DFT-r2SCAN predicts that Cr2GaNaO8 (C2/m) has a calculated band gap E_g of 2.49 eV.